First-principles data

1. fully H-covered Si(111) (one terminal H per top Si), surface Si atom (bonded to 3 Si, and to Mo of the adsorbate; level with the adsorbate-free surface's top heavy atom) beside the adsorbed product of the step Si-H* + MoO2Cl2 → Si-MoO2Cl* + HCl, coverage 0.87 per nm²: r2SCAN+rVV10 (remark: the product may have lower forms) bond length Si-Si 2.35 Å, bond length Si-Mo (to the adsorbate) 2.55 Å